pristine (-111) facet of m-ZrO<sub>2</sub>, surface O atom (bonded to 2 Zr, and to Si of the adsorbate; 0.1 Å above the adsorbate-free surface's top heavy atom) beside reacted SiMeCl3 (split into CH3Cl2Si (on O and Zr) and Cl (on Zr)), adsorbate coverage of 0.75 per nm² | r2SCAN ΔSCF on r2SCAN+rVV10 geometries (remark: its lab check passed, but had no case like this; other products may be lower) | core-level O 1s binding energy (from the vacuum level of the adsorbate-free surface, calibrated to one measured line) 536.57 eV | core-level O 1s binding-energy shift (relative to the substrate's own line) 1.42 eV | initial-state part of the O 1s shift (relative to the substrate's own line) 0.62 eV | final-state (screening) part of the O 1s shift (relative to the substrate's own line) 0.80 eV
the reaction BH3* + F* → BH2* + HF* on Rh(111) precovered with 11.9 F per nm², 1.01 nm² cell | RPBE//rev-vdW-DF2 (remark: an adsorbed state may be short-lived; only an estimate, as no saddle converged) | reverse activation barrier from the separately adsorbed products 2.81 eV
4H-SiC (space group P6<sub>3</sub>mc), Mo at the Si position, 4H polytype, charge -1, spin 3/2, on the quasi-cubic site of Si, about Cs symmetry, nucleus: C with 3 Si at 1.85 Å and 1 Mo at 2.09 Å, 2.09 Å from the atom with the most spin | r2SCAN on HSE06 geometries | net spin on the atom (in its Voronoi cell) 0.063 electrons
Al<sub>0.67</sub>Sc<sub>0.33</sub>N, layered hexagonal, buckling suppressed by constraint, cation-site dopants Ca (4.17%) and Hf (4.17%), unstressed, disorder represented by a single Al<sub>28</sub>Sc<sub>16</sub>Hf<sub>2</sub>Ca<sub>2</sub>N<sub>48</sub> quasirandom cell | r2SCAN+rVV10 | effective coordination number of Ca 4.9 | mean bond length of Ca 2.267 Å | effective coordination number of N 4.5 | mean bond length of N 2.035 Å
W (space group Pm-3n), A15-type, [111] tensile loading, transverse and shear stresses relaxed | r2SCAN | strain energy (at 15% tensile strain) 247.6 meV/atom | strain energy (at 17.5% tensile strain) 317.7 meV/atom | strain energy (at 20% tensile strain) 386.4 meV/atom | strain energy (at 22.5% tensile strain) 453.0 meV/atom
the gas-phase ligand exchange MoF5 + SiH3N(CH3)2 → Mo(N(CH3)2)F4 + SiH3F | r2SCAN-D4//ωB97X-D3(BJ) (remark: not checked against measurements) | reaction enthalpy at 298 K -128.3 kJ/mol
polar orthorhombic (Pca21) ZrO<sub>2</sub> with Sr on 6.25% of the cation sites and Nb on 12.5% of the cation sites, unstressed, disorder represented by a single Zr<sub>26</sub>Nb<sub>4</sub>Sr<sub>2</sub>O<sub>64</sub> quasirandom cell | r2SCAN+rVV10 | mean Born effective charge of Nb 6.25 e | mean Born effective charge of Zr 5.42 e | mean Born effective charge of Sr 2.65 e | mean Born effective charge of O -2.68 e
a shorted capacitor of monoclinic (P21/c) ZrO2 (001) between O-ended RuO2(100) electrodes, 8 cation planes thick, clamped to the polar phase's lattice, twofold axis a along the polar phase's long axis, rutile RuO2 strained to fit the film, abrupt single-domain model | LDA on r2SCAN+rVV10 geometries (remark: the same calculation in HSE06 missed its lab check; an electrode reconstructed) | electron barrier (mean of both interfaces) 2.11 eV | hole barrier (mean of both interfaces) 1.49 eV
monoclinic HfO2 (space group P21/c), interstitial W, in its lowest form at each charge | HSE06 (remark: the spin is unsure; not checked against measurements) | transition level above valence band (+1/0) 4.46 eV | pressure coefficient of the transition level's height above the valence band (+1/0) -24 meV/GPa | pressure coefficient of the transition level's depth below the conduction band (+1/0) 25 meV/GPa
slab model of the orthorhombic Pca21 ZrO<sub>2</sub> (010) surface (free-standing, 6 cation layers), polar axis: c, supercell: 2×1 (54 Å²), surfaces: bare, defects per supercell: 2 Y_Zr + 1 V_O, dopant position: second cation layer | r2SCAN on r2SCAN+rVV10 geometries (remark: not checked against measurements; the doped film is only metastable) | solution energy (taking up bixbyite Y2O3 and giving off monoclinic ZrO2) -0.009 eV per Y | change on doping in the vacuum-level step (face near the dopants minus far face) 0.31 eV
an antiparallel bilayer of GaSe-type InS on SnSe2 in AbC CbbC stacking, sites lettered from the bottom, anions in capitals, strained to a common lattice | rev-vdW-DF2 (remark: not checked against measurements; sensitive to the choice of valence shells) | energy relative to AbC AccA stacking 80.73 meV per unit cell | interlayer spacing between the facing atomic planes 3.701 Å
zinc-blende InP (space group F-43m), B on P's site, neutral, 2 unpaired electrons, 1e20 defects/cm³ | r2SCAN + T-matrix and Boltzmann transport (remark: this method missed its lab check; leaves out scattering by the defect's spin or reorientation; rough, as its electronic state depends on the k-points; sensitive to a small gap between the defect's levels) | mean phonon-defect scattering rate from the mass change alone (0.5 THz) 0.0015 ns⁻¹ | mean phonon-defect scattering rate from the mass change alone (1 THz) 0.030 ns⁻¹ | mean phonon-defect scattering rate from the mass change alone (1.5 THz) 0.24 ns⁻¹ | mean phonon-defect scattering rate from the mass change alone (2 THz) 1.3 ns⁻¹ | mean phonon-defect scattering rate from the mass change alone (3 THz) 1.1 ns⁻¹
C14 Os<sub>2</sub>Y | PBEsol (remark: the lattice has imaginary phonons at 295 K in one or more functionals) | lattice constant a 5.2602 Å | lattice constant c 8.784 Å [experiment: a = 5.303, c = 8.786 Å (MgZn2 type)]
Ta (space group Im-3m), molybdenum atoms randomly occupying tantalum lattice sites, c = 12.0/100 per lattice site | PBEsol | typical distance from Mo to the nearest Mo 3.03 Å | typical distance from Mo to the nearest Ta 2.76 Å | typical distance from Ta to the nearest Ta 2.81 Å
host O atom near the interface of GeO<sub>2</sub> on Ge(001), 0.8 Å into the Ge from interface 2, total charge +1, reaction: H in a bond of the channel → H on the interface's O | r2SCAN (remark: one path at one site in one model; not checked against measurements) | forward barrier 1.15 eV | reverse barrier 2.14 eV | reaction energy (final less initial state) -0.99 eV
Au adatom on single-layer 1T-ZrS<sub>2</sub> | transition-state theory on HSE06//r2SCAN+rVV10 with r2SCAN+rVV10's prefactor (remark: the same calculation in r2SCAN+rVV10 missed its lab check on barriers; the program warned about an electronic state; may depend on the cell and k-mesh) | rate per path of hopping in the easiest direction (25 °C) 9.7e+07 s⁻¹ | rate per path of hopping in the easiest direction (100 °C) 7e+08 s⁻¹ | rate per path of hopping in the easiest direction (250 °C) 6.7e+09 s⁻¹ | rate per path of hopping in the easiest direction (400 °C) 2.3e+10 s⁻¹
rhombohedral YOF, Bi at the Y position | HSE06 | distance from the Bi atom to its nearest neighbour, O (charge +2) 2.01 Å | displacement of the Bi atom from the lattice site (charge +2) 0.14 Å | distance from the Bi atom to its nearest neighbour, O (charge +1) 2.15 Å | displacement of the Bi atom from the lattice site (charge +1) 0.12 Å | distance from the Bi atom to its nearest neighbour, O (charge 0) 2.19 Å | displacement of the Bi atom from the lattice site (charge 0) 0.09 Å
Si, Ge at a substitutional site complexed with Au at a substitutional site, charge +1, spin 1, about Cs symmetry, nucleus: Si with 4 Si at 2.35 to 2.36 Å, 5.87 Å from the atom with the most spin | HSE06 (remark: the ground state is unsure; the isotropic part lacks core polarization) | principal ²⁹Si hyperfine value (smallest in size) -4.80 MHz | principal ²⁹Si hyperfine value (middle in size) -5.04 MHz | principal ²⁹Si hyperfine value (largest in size) -10.6 MHz
O_i point defect near the interface of a-ZrO<sub>2</sub> on a-Al<sub>2</sub>O<sub>3</sub>, in a-ZrO<sub>2</sub>, 5.3 Å from interface 1, nearest neighbours 1 O + 2 Zr (q = +2) and 3 Zr (q = -2) | HSE06 (remark: one site in one model; its depth differs with its charge) | net spin moment (charge state -1) 1 μB | length of the O atom's shortest bond, to Zr (charge state -1) 2.162 Å | intrinsic atomic orbital (IAO) charge of the O atom (charge state -1) -0.62 e | largest Hirshfeld spin of one atom, on O (charge state -1) 0.49 μB
amorphous In-Ga oxide (In:Ga = 1:5), O atom (bonded to 3 Ga; 3.92 Å from the defect) at interstitial H (charge +1; as a hydroxyl; nearest metals Ga at 2.4 Å, Ga at 2.5 Å, Ga at 2.6 Å, Ga at 2.8 Å and Ga at 3.1 Å) | r2SCAN (remark: such values missed their lab check; a learned potential made the glass; includes a lasting rearrangement of the glass) | quadrupole coupling C_Q of ¹⁷O 5.71 MHz | field-gradient asymmetry η 0.10
α-cristobalite SiO2(101) with 4.9 single silanols per nm², band of the rock of CH3 bonded to Si (mixed with the antisymmetric Si-C stretch of CH3 bonded to Si; the 3rd highest in wavenumber of 3 such; 2 modes per cell) at the reacting site before the step O-SiMe3* + HfCl4 → O-HfCl3* + SiMe3Cl (earlier: SiMe3(NMe2) binds at O-H and loses NMe2 as HNMe2), 1.6 nm² cell | PBEsol (remark: not checked against measurements; less sure, as it couples to atoms that were held) | infrared intensity (per cell, field normal to the surface) 0.1 km/mol
amorphous In-Ga-Zn oxide (In:Ga:Zn = 2:1:1), O atom (bonded to 2 In and 1 Zn; to 2 In and 2 Zn without the defect; 3.57 Å from the defect) at an O vacancy with one H 2.6 Å away (charge -1; as H on metal; the missing O was bonded to 2 In and 2 Zn; the metals nearest to the vacant site are Zn at 1.6 Å, In at 1.9 Å, In at 2.1 Å, Zn at 2.5 Å and Zn at 3.5 Å) | LAK on r2SCAN geometries (remark: such values missed their lab check; a learned potential made the glass; metals trap two of the electrons, and in HSE06 such forms are almost never as stable as charge +1; the sign means little, as η is near 1) | quadrupole coupling C_Q of ¹⁷O -5.00 MHz
Zr3Al (space group Pm-3m), randomly placed Zr vacancies, 5.8 per 100 lattice sites, or 8% of the Zr sites, atoms at rest, averaged over directions | LDA + Kubo-Greenwood on PBEsol geometries | residual resistivity 117 μΩ cm | residual resistivity per defect concentration 20 μΩ cm per % of sites
AlRh (space group Pm-3m), vacancy-mediated migration of Cu, Rh-site substitutional–vacancy pair, vacancy also on the Rh site | r2SCAN | Bader charge of Cu (in the lowest state) -0.81 e | magnetic moment of Cu (in the lowest state) 0 μB | relaxation volume (in the lowest state) -4.2 Å³ | shortest Cu-Al distance (in the lowest state) 2.57 Å | shortest Cu-Rh distance (in the lowest state) 2.94 Å